DFT results

When Rb₃Re₂NCl₁₀ (space group I4/mmm) is calculated with r2SCAN+rVV10 shifted to the HSE06 gap, the static index of refraction (electronic only) is 1.96, the ε∞ is 3.85, the refractive index at 589 nm is 2.09, the long-wavelength refractive-index anisotropy is 0.197, the birefringence (λ = 589 nm) is 0.284 and the direct absorption onset at α = 1 μm⁻¹ is 2.38 eV.